Calculated properties

non-crystalline SiO2 with 4.1 surface OH groups per square nanometer, reaction O-H* + Ru(tmm)(CO)3 → O-Ru(CO)3(tmm·H)* (Ru(tmm)(CO)3 = tricarbonyl(trimethylenemethane)ruthenium) at a full inhibitor layer of HCOOH (bound by HCOOH + OH* → CHO2* + H2O; 4.1 per nm²), less one molecule per cell,, 1.45 nm² surface unit cell
functional: r2SCAN+rVV10
remark: not checked against measurements; one patch of a glass that a learned potential made; the slab has a lower form
E_TS − E(separated reactants): 0.72 eV
ΔE‡ (from the adsorbed state): 1.32 eV
ΔE‡ shift of the TS level by the inhibitor (inhibited − uninhibited, best site on each): 0.55 eV
reaction energy to the adsorbed products, relative to the separated reactants: -0.19 eV